Formula & Case & Functional & Remark & Result \\
\hline
freestanding (111)-oriented Hf$_{0.5}$Zr$_{0.5}$O$_{2}$ thin film 10 cation layers thick, cut from the ferroelectric orthorhombic Pca2_1 phase & polarization along the c axis, alternating Hf/Zr layers, bare surfaces & LDA on r2SCAN+rVV10 geometries & not checked against measurements & relative energy of the parent bulk polymorph, referenced to bulk monoclinic P21/c 43.3 meV per cation; vacuum level difference between the polar faces (positive minus negative) -3.60 eV \\
c-ZrO$_{2}$ (100) slab in vacuum (Fm-3m, 6 cation layers) & 2 H$_{2}$O(ads) per side per cell, cell area 26 Å² & r2SCAN on r2SCAN+rVV10 geometries & not checked against measurements & relative energy of the parent bulk polymorph, referenced to bulk monoclinic P21/c 167.6 meV per cation \\